According to r²SCAN, NbRh3 in #221 (lattice fixed to that of HfRh3) has a room-temperature resistivity of 10.4 uOhm cm.

According to HSE06, δ-HAlO2 in #31 has a computed band gap Eg of 7.98 eV.

According to r2SCAN+rVV10, B4P3N in #8 (remark: doubtful: it includes the strain energy of another functional's geometry) has a formation energy per atom of -0.34 eV atom⁻¹.

At the PBE level, Hf2TaWN2 in P4mm shows a cell volume per atom of 14.5 A^3/atom.

At the PET-OMat-S (machine-learned potential) level, TiMoC in #156 (remark: without LO-TO splitting) shows a highest phonon wavenumber at q = 0 (without LO–TO splitting) of 680 cm^-1.

According to PBEsol, HP3-silicon disulfide ((001)-plane biaxial strain: -1.5%) has a strain perpendicular to the (001) plane of 1.687 %.

At the PBEsol level, 2H-silicon carbide in #186 (ε_biax = +1.6% in the (11-20) plane, all other strains zero) shows a mean nearest-neighbour distance of 1.898 Å, a d_min(Si–first shell) of 1.898 Å and a longest Si–neighbour distance in the first coordination sphere of 1.924 Å.

At the PBE level, ordered Rb0.5K0.5Cl in #123 shows a cell volume per atom of 35.0 A^3/atom.